Calculated properties

We ran r²SCAN on CoMnP(010) surface (Pnma) (d_slab = 3.4 Å) and found that its density of states within about 0.2 eV of the Fermi level is 0.740 states/eV per atom, its spin polarisation near the Fermi level is -8.96 % and its largest spin moment on one atom is 3.562 μB.
When MgPdPt2N3F3 (Pm) is calculated with GGA-PBEsol, the density of states within about 0.4 eV of the Fermi level is 0.365 states/eV per atom.